Q: What does transition-state theory on r2SCAN+rVV10 (no better than guessing on published processes) give for the initial uptake of tricarbonyl(trimethylenemethane)ruthenium after the inhibitor aniline (100 Pa; a full layer wherever it stays) on bare Ru(0001) versus amorphous Si2N2O with 1.7 NH2, 3.4 OH and 3.4 NH per nm² (precursor partial pressure 10 Pa) (remark: this method missed its lab check on sticking probabilities; first steps on ideal surfaces, not a film's selectivity; one patch of a glass that a learned potential made; the limits are for a further step that takes 1 s or no time; the slab has a lower form; this approach missed its lab check on selectivity; uptake on Ru(0001) may be too high)?
A: The lower bound on log10(r_uptake on Ru(0001) / r_uptake on Si2N2O) at 150 °C is 9.1, the lower bound on log10(r_uptake on Ru(0001) / r_uptake on Si2N2O) at 250 °C is 8.3, the lower bound on log10(r_uptake on Ru(0001) / r_uptake on Si2N2O) at 350 °C is 7.7, the log10(uptake rate on Ru(0001) / uptake rate on Si2N2O) at 150 °C, upper limit is 12.5, the log10(uptake rate on Ru(0001) / uptake rate on Si2N2O) at 250 °C, upper limit is 13.6 and the log10(uptake rate on Ru(0001) / uptake rate on Si2N2O) at 350 °C, upper limit is 12.3.